Pb5STe4 [R-3m]
functional: GGA-PBEsol
θ_D from elastic constants: 190.9 K

hexagonal ZrAgAl [P-6m2]
functional: GGA-PBEsol
θ_D from elastic constants: 375.9 K

In4AlP4Sb [I-4m2]
functional: GGA-PBEsol
θ_D from elastic constants: 284.7 K

Cd4SeSPo2 [I-4]
functional: WC
θ_D from elastic constants: 143.7 K

monoclinic Ag5Cu [Cm]
functional: GGA-PBEsol
θ_D from elastic constants: 231.6 K

cubic Sc3AlN4 [P-43m]
functional: LDA
θ_D from elastic constants: 545.2 K

monoclinic CsCuCdSeS [C2/m]
functional: r²SCAN
θ_D from elastic constants: 137.1 K

tetragonal Ca3PBr2Cl [P4/mmm]
functional: HSE
θ_D from elastic constants: 326.5 K

tetragonal Rb2SiH5F [I4mm]
functional: GGA-PBEsol
θ_D from elastic constants: 254.5 K

monoclinic Ti2TaW2Mo4 [C2/m]
functional: GGA-PBEsol
θ_D from elastic constants: 374.0 K

Hf2ZrCN2 [Immm]
functional: GGA-PBEsol
θ_D from elastic constants: 579.5 K

VMnRuZn [F-43m]
functional: GGA-PBEsol
remark: doubtful
θ_D from elastic constants: 420.3 K